rev-vdW-DF2//r2SCAN+rVV10 gives a rearranged form of bare monoclinic ZrO2(001), after replacing 2.8 O per nm² by S (1.07 nm² surface cell) a shift of the vacuum level from the unmodified surface (against the potential deep in the slab) of 0.47 eV.

binary-encounter-Bethe (BEB) theory on G0W0 levels//ωB97X-D3(BJ) predicts that gaseous NiCl2(C2H4) (name: dichloro(ethylene)nickel) (remark: not checked against measurements) has a peak total electron-impact ionization cross section of 14.9 Å² and an electron energy at the peak of the ionization cross section of 80 eV.

r2SCAN on HSE06 geometries gives an In–In defect pair (In(Hf)–In(Hf)) in monoclinic hafnium dioxide (charge -1, spin 1/2, about C1 symmetry, nucleus: O with 2 Hf at 2.01 to 2.13 Å and 1 In at 2.11 Å, 2.78 Å from the atom with the most spin) (remark: this charge is never the stable one) a quadrupole coupling eQVzz/h of ¹⁷O of -2.18 MHz and a net spin on the atom (in its Voronoi cell) of 0.063 electrons.

harmonic transition-state theory on RPBE//rev-vdW-DF2 gives MoBr4* → MoBr3* + Br* on Si-terminated Mo3Si(110) with 7.4 Br nm⁻² preadsorbed (surface cell area 1.35 nm²) (remark: may be too fast, as any rise to the separated fragments isn't counted; the reactant is unbound in this method, so this means little) a log10 of the forward rate constant in s⁻¹ (200 °C) of -40.0, a log10 of the forward rate constant in s⁻¹ (300 °C) of -31.3 and a log10 of the forward rate constant in s⁻¹ (400 °C) of -25.2.

harmonic transition-state theory on rev-vdW-DF2 predicts that Si3H8* → SiH3SiH2* + SiH3* on Si-terminated NbSi2(10-12) with 3.9 N(CH3)2 nm⁻² preadsorbed (surface cell area 1.53 nm²) (remark: this method missed its lab check on clean surfaces' barriers; an adsorbed state may be short-lived; it may split as it lands; the surface itself rearranges; the layer rearranges into a higher form than its reference, and a lower one may exist; only an estimate, as no saddle converged) has a log10 of the forward rate constant in s⁻¹ (200 °C) of 2.7, a log10 of the forward rate constant in s⁻¹ (300 °C) of 3.7 and a log10 of the forward rate constant in s⁻¹ (400 °C) of 4.4.

rev-vdW-DF2 predicts that an ordered monolayer of the aminosilane C8H21NSi (O-H* + R-SiMe2(NMe2) → O-SiMe2R* + HNMe2, R = butyl) on 4H-SiC(0001), with one OH on each top Si atom (2.04 molecules per nm², 1 per cell) (remark: not checked against measurements; on the hexagonally stacked one of this polytype's two terraces) has a reaction energy per molecule (from the uncoated surface and the gas, negative if favourable) of -0.56 eV and a reaction energy per area (from the uncoated surface and the gas, negative if favourable) of -1.1 eV/nm².

r2SCAN+rVV10 predicts that the band of the C-H stretch of CH bonded to two C and Ir (the lower in wavenumber of 2 such; one mode per cell) at the reacting site before the step C5H5* + H* → CpH (earlier: CpH dissociates at a bond to H) on clean (111) surface of iridium (cell area 1.0 nm²) (remark: such values missed their lab check in r2SCAN+rVV10) has a harmonic wavenumber of 3110 cm-1, an anharmonic wavenumber (Morse estimate) of 2978 cm-1 and a harmonic wavenumber with D in place of H of 2292 cm-1.

r2SCAN meta-GGA predicts that O vacancy with added N near the amorphous Al2O3/amorphous InGaZnO4 interface (a-Al2O3 side of interface 1, d = 0.6 Å) (remark: one site in one model; a lower structure may be missing; the passivant doesn't stay bonded at the defect; includes a wider rearrangement of the stack; an unsure charge correction; its depth differs with its charge; not checked against measurements) has a passivation reaction energy (negative if exothermic) exchanging atoms with N2 molecules (Fermi level at mid-gap of amorphous InGaZnO4) of 2.44 eV and a passivation reaction energy (negative if exothermic) from NH3, releasing 3/2 H2 (Fermi level at mid-gap of amorphous InGaZnO4) of 3.43 eV.

r2SCAN+rVV10//rev-vdW-DF2 predicts that Ru(Me-amd)2(CO)2 adsorbed on Ru(0001) precovered with 3.8 NH per nm² (1.59 nm² cell, Me-amd: N,N'-dimethylacetamidinate) (remark: the same calculation in rev-vdW-DF2 missed its lab check on clean surfaces) has an adsorption energy (negative if bound) of -4.46 eV and a change in adsorption energy from the clean surface (positive if weaker) of 1.07 eV.

r2SCAN meta-GGA gives an In atom (bonded to 6 O; 2.73 Å from the defect) (the higher in shift of 2 such) at interstitial H (charge -1; as a hydroxyl; nearest metals In at 2.6 Å, In at 2.7 Å, In at 2.7 Å, In at 2.7 Å and In at 2.9 Å) in glassy In2O3 (remark: not checked against measurements; a learned potential made the glass; it may ionize in a larger cell; metals trap two of the electrons, and in HSE06 such forms are almost never as stable as charge +1; without the cell's charged background, about 0.2 eV higher per unit of positive charge; with the core hole its sign may differ) an initial-state In 1s binding-energy shift (relative to its element's mean in the defect-free film) of 0.11 eV and an initial-state In 1s binding-energy shift (relative to the same atom without the defect) of 0.30 eV.

r2SCAN meta-GGA gives Al on Zn's site next to interstitial O in InGaZnO4 in P2/m (with its cations ordered, net spin 0 μB at charge +1 and 1 μB at charge 0, in a metastable form at charge +1) (remark: a lower electronic state was found; one charge is never the lowest (negative U); from an extrapolated curve; such values missed their lab check) a relaxation energy (charge 0, from the geometry of charge +1) of 3.37 eV.

PBEsol on rescaled r2SCAN geometries predicts that a freestanding [110]-oriented nanowire, 0.44 nm in diameter, of Mo-Al compound Mo3Al in Pm-3n (7 atoms per unit cell, composition Al2Mo5) (remark: this method missed its lab check on elements' work functions) has a work function of 3.88 eV.

r2SCAN+rVV10 gives a Ga atom (in Cl5Ga2; bonded to 3 Cl, and to O of the surface) of the adsorbed product of the step O-H* + Ga2Cl6 → O-Ga2Cl5* + HCl on α-Al2O3 (0001) (hydroxylated, bridging OH: 15.3 nm⁻²) (coverage = 0.73/nm2) (remark: the product may have lower forms) a shortest bond length Ga-Cl of 2.18 Å, a longest bond length Ga-Cl of 2.29 Å, a bond length Ga-O (to the surface) of 1.81 Å and a height above the adsorbate-free surface's top heavy atom of 1.9 Å.

HSE06 hybrid DFT predicts that Pca2₁ ZrO2 with Y on 6.25% and V on 6.25% of the cation sites (cell and ions relaxed to zero stress, single Zr28Y2V2O64 SQS cell) (remark: not checked against measurements; the polar phase is strongly distorted) has a lattice constant a of 5.323 Å, a lattice constant b of 5.065 Å and a lattice constant c of 5.092 Å.

r2SCAN on r2SCAN+rVV10 geometries gives a C atom (bonded to 3 H and Si; one of 3 alike) of intact adsorbed SiMe4 on pristine β-Si3N4(0001) (coverage = 0.67/nm2) (remark: the surface is metastable, as it has a lower form; at best metastable, as a reacted form is lower) a Bader charge of C (ground state) of -0.78 e, a Bader charge of C (with the core hole, counting its charge) of -1.40 e, an adsorbate's gain of Bader electrons with the core hole (which overstates the charge transfer) of 0.10 and a range of the initial-state C 1s shifts over the like atoms (highest less lowest) of 0.38 eV.

r2SCAN meta-GGA predicts that one F atom captured by the Ni monovacancy in NiSi2 (nickel disilicide) in Fm-3m (2-fold Si-coordinated F, single Si-on-Ni antisite, vacancy formation counted, reference HF minus H2 for F, pure Ni for the removed atom) (remark: not checked against measurements) has a solution energy (without zero-point energy) of 4.10 eV and a solution energy (with zero-point energy) of 4.04 eV.